Within HSE06, C substituting for O complexed with an O monovacancy in m-hafnium oxide (O sites: CN = 4 to Hf, d_avg = 2.20 Å, and CN = 3 to Hf, d_avg = 2.08 Å, M = 1 μB (q = +3), 0 μB (q = +2), metastable at q = +3) (remark: it has rearranged away from the named sites; one charge is never the lowest (negative U); such energies were too low in their lab check) is found to have a vertical emission energy for recombination of a conduction band electron with the defect in charge state +3 of 2.66 eV and a vertical excitation energy from the defect level to the CBM, initial charge state +2 of 4.73 eV.